Computed values

Crystal, Case, Functional, Remark, ΔE of dissociation at 0 K [eV]
gas-phase dissociation InF3(NCMe)⁺ → InF2(NCMe) + F⁺, NCMe: acetonitrile, ωB97M-V//ωB97X-D3(BJ), not checked against measurements, 10.90
Cl atom loss from gas-phase RuCl(CO)3⁻ to give Ru(CO)3⁻, -, ωB97M-V//ωB97X-D3(BJ), "not checked against measurements; unsure, as CCSD(T) disagrees", 4.64
gas-phase dissociation Se(SiMe3)2⁻ → Se(SiMe3)⁻ + SiMe3, -, ωB97M-V//ωB97X-D3(BJ), not checked against measurements; the ion is at best metastable, 0.47
the gas-phase dissociation MgH(iPr)⁻ → Mg(iPr) + H⁻, -, ωB97M-V//ωB97X-D3(BJ), not checked against measurements, 2.26
dissociation of ZrCl(NH2)2⁺ into ZrCl(NH2) and NH2⁺ in the gas phase, -, ωB97M-V//ωB97X-D3(BJ), not checked against measurements; a ground state's spin is unsure, 9.27
gas-phase dissociation SnMe3(NHtBu)⁺ → SnMe3 + NHtBu⁺ (rearranged), -, ωB97M-V//ωB97X-D3(BJ), not checked against measurements, 0.66
gas-phase dissociation ZnMe(hmds)⁺ → Zn(hmds)⁺ + CH3, hmds: bis(trimethylsilyl)amido, ωB97M-V//ωB97X-D3(BJ), not checked against measurements, 2.68
gas-phase dissociation GeCl3(dmp)⁺ → GeCl2(dmp) + Cl⁺, dmp: 3-dimethylaminopropyl, ωB97M-V//ωB97X-D3(BJ), not checked against measurements, 8.91
gas-phase dissociation SiF(OMe)⁻ → SiF⁻ + OCH3, -, ωB97M-V//ωB97X-D3(BJ), not checked against measurements; the ion is at best metastable, 4.13
O atom loss from gas-phase NbOBr⁻ to give NbBr⁻, -, ωB97M-V//ωB97X-D3(BJ), not checked against measurements; a ground state's spin is unsure, 7.99
the gas-phase dissociation GeH(SiH3)⁻ → Ge(SiH3)⁻ + H, -, ωB97M-V//ωB97X-D3(BJ), not checked against measurements, 2.84
AsO⁺ + F dissociation pathway of isolated AsOF⁺, -, ωB97M-V//ωB97X-D3(BJ), not checked against measurements, 1.93
loss of neutral CO from AgCl(CO)⁻ to form AgCl⁻ in the gas phase, -, ωB97M-V//ωB97X-D3(BJ), not checked against measurements, 0.42
the gas-phase dissociation Al(OEt)2⁺ (rearranged) → Al(OEt)⁺ + OEt, -, ωB97M-V//ωB97X-D3(BJ), not checked against measurements; a structure keeps a stray imaginary mode, 4.69
the gas-phase dissociation TaI4⁺ → TaI3⁺ + I, -, ωB97M-V//ωB97X-D3(BJ), "not checked against measurements; includes a large, rough spin-orbit shift", 3.24
gas-phase fragmentation of precursor ion Co(SiCl3)(CO)4⁺ to product ion Co(CO)4⁺ and neutral SiCl3, -, ωB97M-V//ωB97X-D3(BJ), not checked against measurements; the double hybrid and the other functionals disagree; a ground state's spin is unsure, 1.64
gas-phase dissociation SiMe(NCO)⁺ → SiMe⁺ + NCO, -, ωB97M-V//ωB97X-D3(BJ), not checked against measurements, 3.36
gas-phase dissociation RhCp(OH2)⁺ → RhCp⁺ + H2O, -, ωB97M-V//ωB97X-D3(BJ), not checked against measurements, 1.26
gas-phase dissociation HfCl3(OSiMe3)⁻ → HfCl3⁻ + OSiMe3, -, ωB97M-V//ωB97X-D3(BJ), not checked against measurements, 5.57
the gas-phase dissociation SnH3Br⁺ → SnH3 + Br⁺, -, ωB97M-V//ωB97X-D3(BJ), not checked against measurements, 5.08
the gas-phase dissociation Ru(EtCp)Et(CO)2⁻ → Ru(EtCp)Et(CO)⁻ (rearranged) + CO, -, ωB97M-V//ωB97X-D3(BJ), not checked against measurements, 0.80
gas-phase dissociation Mn(EtCp)⁺ → Mn⁺ + EtCp, -, ωB97M-V//ωB97X-D3(BJ), not checked against measurements, 3.23
gas-phase decomposition of the ZrCl2(OH)2⁻ anion to OH⁻ and neutral ZrCl2(OH), -, ωB97M-V//ωB97X-D3(BJ), not checked against measurements, 4.19
reaction SiHFI⁺(g) → SiFI(g) + H⁺(g), -, ωB97M-V//ωB97X-D3(BJ), not checked against measurements, 7.60